DFT results

ZnLa$_3$Si$_2$ in Cmcm, No. 63
functional: r²SCAN+rVV10
B$_0$: 60 GPa